Simulation summary

1. Ta₆WC₇ (100) surface (C2/m, monoclinic), 9.8 Å film: r²SCAN surface energy 2.20 J/m^2
2. Nb₄CoAs (P4/mcc, tetragonal), neutral As on the Nb site, 24-atom cell: r²SCAN mean outward relaxation of the nearest neighbours around the defect 0.024 Å, largest displacement of a host atom 0.120 Å
3. PdZrMoSe6 (Cm), sheet, 1 layer: r2SCAN+D3(BJ) average DOS within approximately ±0.2 eV of the Fermi level 0.290 states/eV per atom
4. La₄HfAs₅ (100) surface (I4, tetragonal), 9.4 Å film: PBEsol surface energy 0.99 J/m^2
5. Sc₂AuGa₃ (112̄0) surface (P3m1, trigonal), 4.3 Å film: r2SCAN+SOC workfunction 4.35 eV
6. PtPd3Ag2, (001) film, about 8 Å thick (on the ordered crystal's own axes), with Cu for the outermost Ag: PBEsol workfunction 5.08 eV
7. HfGeSi₂O₈ (Immm, orthorhombic), neutral Si on the Hf site, 48-atom cell: HSE06 computed largest eigenvalue gap in the neighborhood of the Fermi level 4.441 eV, computed energy separation between the highest filled and lowest empty states 4.441 eV
8. SrAl₂S₂Se₂ (Cccm, orthorhombic): r²SCAN bulk modulus 37 GPa
9. TiMo₂Al (F4̄3m, cubic), Ni incorporated on the Al sublattice, 1 in 16: PET-OMat-S (machine-learned potential) substitutional energy 0.22 eV
10. NiAg₈ (110) surface (I4/mmm, tetragonal), 12.0 Å film: PET-OMat-S (machine-learned potential) surface energy 0.79 J/m^2
11. PdAuO₂ (P6₃/mmc, hexagonal), neutral vacant Pd site, 32-atom cell, from the pure elements: rev-vdW-DF2 (remark: doubtful: it includes the strain energy of another functional's geometry) E_form 0.44 eV
12. Al₂SbBi (110) surface (I4̄2d, tetragonal), 8.8 Å film: HSE06 computed electronic band gap 1.12 eV
13. U₂N₂Te (101) surface (I4/mmm, tetragonal), 7.3 Å film: r²SCAN average DOS within approximately ±0.2 eV of the Fermi level 0.474 states/eV per atom, spin polarization near E_F 100 %, largest atomic spin magnetic moment 2.051 Bohr magnetons
14. Y₂PdGa (P2₁/m, monoclinic), Cu incorporated on the Pd sublattice, 1 in 8: r²SCAN substitutional energy 1.34 eV
15. Pb₆Se₅Te (010) surface (C2/m, monoclinic), 19.6 Å film: r²SCAN average nearest-neighbor distance ⟨d_NN⟩ 2.968 Å, slab thickness d between the centres of the outermost atoms 17.58 Å, minimum nearest-neighbour distance 2.873 Å
16. MoRh2Co (I4/mmm): HISS computed electronic band gap 0.00 eV
17. Mg₅STe₄ (100) surface (I4̄m2, tetragonal), 6.7 Å film: HSE06 (remark: doubtful: the cells may differ in a second way, such as a distortion that only some of them made, so their differences needn't come from the stated change) surface energy 0.39 J/m^2
18. W₂ReMoSn₂ (Cmcm, orthorhombic): PBEsol atomic volume 18.2 Å³/atom
19. Zn5S2SeTe2 (Cm): LDA computed electronic band gap 0.93 eV
20. aluminum niobate (C2/c, monoclinic), neutral vacant Nb site, 24-atom cell, from the pure elements: HSE06 (remark: doubtful: it includes the strain energy of another functional's geometry) E_form 17.23 eV
21. GaAl₅P₆ (P31m, trigonal), neutral Ga on the Al site (site 1 of 2), 36-atom cell, from the pure elements: SevenNet-l3i5 (machine-learned potential) E_form 0.43 eV
22. CsK₂ScP₂O₈ (P3̄m1, trigonal), neutral Cs on the K site, 28-atom cell, from the pure elements: r²SCAN E_form 0.64 eV
23. RbK₂OCl (P4/mbm, tetragonal): PBEsol atomic volume 27.5 Å³/atom
24. V₃Ru (Fm3̄m, cubic): HISS computed electronic band gap 0.00 eV
25. Ga₇Al₃ (P1̄, triclinic): r²SCAN (remark: doubtful) average DOS within approximately ±0.4 eV of the Fermi level 0.331 states/eV per atom
26. Li₄Ba₂As₃P (Amm2, orthorhombic): PBEsol average nearest-neighbor distance around P (CN = 5) 2.561 Å
27. Ca6SeTeS4 (C2): PET-OMat-S (machine-learned potential) polycrystalline shear wave velocity 3.285 km/s, elastic-constant Debye temperature T_D 368.3 K
28. VW₃Ir₄ (Imm2, orthorhombic): HSE06 ΔH_f -0.30 eV atom⁻¹
29. kesterite Cu₂ZnGeTe₄, Ca incorporated on the Zn sublattice, 1 in 4: PBEsol0 computed energy separation between the highest filled and lowest empty states 1.395 eV
30. Cr₄ZnC₂P (P6̄m2, hexagonal): HSE06 (remark: doubtful: it includes the strain energy of another functional's geometry) ΔH_f 0.41 eV atom⁻¹
31. EuI2 (P21/c): r²SCAN largest atomic spin magnetic moment 6.984 Bohr magnetons
32. TiCoGe, (10-10) film, about 10 Å thick (on the ordered crystal's own axes), with Pd for the outermost Co: HSE06 average DOS within approximately ±0.2 eV of the Fermi level 0.489 states/eV per atom